We ran r2SCAN + transition-state theory on oxygen vacancy (V_O) in amorphous indium gallium zinc oxide with In:Ga:Zn = 1:1:2 (independent structural model 6 with 162 atoms) (remark: a learned potential made the glass; not checked against measurements) and found that its log10 of the defect's diffusivity in cm²/s (at 100 °C, Fermi level at the conduction band minimum, with trapping at charge 0) is -18.1, its log10 of the defect's diffusivity in cm²/s (at 200 °C, Fermi level at the conduction band minimum, with trapping at charge 0) is -14.6, its log10 of the defect's diffusivity in cm²/s (at 300 °C, Fermi level at the conduction band minimum, with trapping at charge 0) is -12.3 and its log10 of the defect's diffusivity in cm²/s (at 400 °C, Fermi level at the conduction band minimum, with trapping at charge 0) is -10.7.
We ran GGA-PBEsol on a 5-atom ruthenium nucleus on clean TiN(111) (Ti-terminated) (minimum-energy configuration found, non-reacted with the surface) (remark: the same calculation in r2SCAN+rVV10 missed its lab check; includes a change of the slab's own moment; a much lower form may have been missed; a larger cell may hold a lower, longer shape; the program warned about an electronic state; the slab's magnetism may be an artefact) and found that its binding energy per atom against isolated adatoms (positive if bound) is -0.03 eV and its energy to detach one atom as an isolated adatom is -0.09 eV.
We ran RPBE//rev-vdW-DF2 on CCHC(ads) → CHC(ads) + C(ads) on Rh(211) and found that its activation barrier from the adsorbed reactant is 1.16 eV.
We ran r²SCAN on a contact between two silicon-terminated (111) faces of fluorite-phase CoSi2 with 3.3 carbon atoms per square nanometer in between (stacking from bottom to top, close-packed rows parallel, leads aligned) (remark: an idealized interface; a lower structure may exist) and found that its net Bader charge per area of the C is -6.8 e/nm².